DFT results

silica (SiO₂), O primary knock-on atom (PKA), α-quartz type, 2-fold Si coordination, 180 atoms per supercell, 0 K, a single 42.8 eV knock-on event about 3° off [11-20], at 22° to the vector to a bonded atom, aimed 0.3 Å wide of the O atom 4.9 Å downrange | r2SCAN molecular dynamics | number of O lattice sites left unoccupied 1 | number of Si lattice sites left unoccupied 0.00 | number of surviving interstitials, off-site atoms and antisites 2 | number of atoms that replaced another atom of the same element 0.00 | final PKA displacement 4.9 Å